Computed values

1. α-cristobalite SiO2(101) with 4.9 single silanols per nm², C atom (in C6H16HfN2; bonded to 3 H and C; one of 2 alike) of the adsorbed product of the step O-H* + O-Hf(NEtMe)3* → (O)2Hf(NEtMe)2* + HNEtMe (earlier: Hf(NEtMe)4 binds at O-H and loses NEtMe as HNEtMe), coverage 0.61 per nm²: HSE06 ΔSCF on r2SCAN+rVV10 geometries (remark: its lab check passed, but had no case like this; the product may have lower forms) BE(C 1s) relative to E_vac of the surface prior to adsorption (single-line experimental calibration) 290.16 eV